Simulation summary

GGA-PBEsol predicts that F6FeLiRa (P312) has a magnetic moment per atom of 0.56 μ_B/atom.
SOGGA predicts that the (010) Mn2NiPt6 surface (Fmmm) (11.3-Å-thick slab) (remark: not the ground state) has a magnetic moment per atom of 0.93 μ_B/atom.
HSE gives Mn2S6Ta (C2/m) (remark: doubtful: the k-mesh, or the interpolation on it, may be too coarse) a magnetic moment per atom of 0.75 μ_B/atom.
r²SCAN predicts that the (0001) Fe3Mn surface (P63/mmc) (5.8-Å-thick slab) has a magnetic moment per atom of 3.12 μ_B/atom.
r²SCAN gives the (110) Fe8Ir surface (I4/mmm) (12.1-Å-thick slab) a magnetic moment per atom of 2.58 μ_B/atom.
GGA-PBEsol gives the (100) FeGe2MnY surface (I-4m2) (5.8-Å-thick slab) a magnetic moment per atom of 0.80 μ_B/atom.
r2SCAN+D3(BJ)-ATM predicts that BaO8RuV2 (P-3m1) has a magnetic moment per atom of 0.17 μ_B/atom.
GGA-PBEsol gives a slab cut parallel to the (001) plane of CrEuO3 (≈8 Å thick, O → Se substitution at the outermost O sites) a magnetic moment per atom of 1.80 μ_B/atom.
GGA-PBEsol gives the (10-10) Co5Ir surface (P-62m) (15.1-Å-thick slab) a magnetic moment per atom of 1.47 μ_B/atom.
LDA gives the (110) Mg3Rh4V surface (P4/mmm) (8.6-Å-thick slab) a magnetic moment per atom of 0.00 μ_B/atom.
GGA-PBEsol gives the (010) Co4IrRu surface (Amm2) (3.9-Å-thick slab) a magnetic moment per atom of 1.29 μ_B/atom.
GGA-PBEsol predicts that FeCo10Ni (Pmm2) has a magnetic moment per atom of 1.56 μ_B/atom.